DFT results

When ordered Sn0.125Si0.375Ge0.5 (P-43m, no. 215) is calculated with r2SCAN+SOC, the energy of mixing from SiGe and SnGe in the F-43m structure is 41.60 meV/atom. We ran GGA-PBEsol on Mo5Ta (Cmmm, no. 65) ((001) biaxial strain, ε = +1%) and found that its volume is 15.8 Å³ per atom. When BiInCsH (P3m1, no. 156) is calculated with SCAN0 (remark: doubtful), the calculated band gap is 1.06 eV. When AlIn4N2Sb3 (R3m, no. 160) is calculated with r²SCAN, the volume is 25.3 Å³ per atom. When CoPt2NiAl4 (Cmmm) is calculated with GGA-PBEsol, the bulk modulus is 192 GPa. When Ba2LaTaO6 (R-3) (-2.4% biaxial strain in the (10-10) plane) is calculated with r²SCAN, the energy relative to the unstrained cell is 9.828 meV/atom and the mean in-plane stress, positive in tension is -4.487 GPa. When GaIr2Ti (P4/mmm, no. 123) is calculated with PET-OMat-S (machine-learned potential) (remark: without LO-TO splitting), the highest zone-center phonon frequency is 287 cm⁻¹. We ran r2SCAN50 on HfMg2O4 (C2/m, no. 12) and found that its calculated smallest direct gap is 8.748 eV. When SnZnNa2S4 (I-42m, no. 121) is calculated with PET-OMAD-S+D3(BJ) (machine-learned potential), the elastic constant C11 is 46.86 GPa, the elastic constant C12 is 46.76 GPa, the elastic constant C13 is 33.93 GPa, the elastic constant C33 is 77.38 GPa and the elastic constant C44 is -3.54 GPa. We ran r²SCAN on Ca2NI (P63/mmc) (at 0.5 GPa) and found that its lattice constant a is 3.795 Å, its lattice constant c is 14.46 Å, its density is 4.071 g/cm³ and its mean distance to the nearest neighbour is 2.687 Å. We ran PET-OMat-S (machine-learned potential) on CuNiIr (I4mm, no. 107) (5 GPa) and found that its volume is 12.2 Å³ per atom. We ran HSE on AgSbSe3 (Cmcm) and found that its volume is 25.3 Å³ per atom. When KNa2As (Pmmn) is calculated with LDA (remark: doubtful: the gap is so narrow that the bands may be inverted), the hole mass (harmonic mean over directions) is 0.191 m_e. When CaSiGeO5 (C2/c, no. 15) is calculated with r²SCAN, the mean electronic relative permittivity is 3.266 and the long-wavelength refractive index (mean over directions) is 1.807. When Ag5Sr (F-43m, no. 216) (1.5 GPa) is calculated with LDA (remark: without LO-TO splitting), the highest zone-center phonon frequency is 271 cm⁻¹. We ran PET-OMat-S (machine-learned potential) on Zn2Al7 (P-31m) and found that its elastic constant C44 is 19.04 GPa, its Poisson's ratio (Hill average) is 0.386, its longitudinal speed of sound in a polycrystal is 5.191 km/s, its transverse speed of sound in a polycrystal is 2.240 km/s and its elastic Debye temperature is 297.8 K.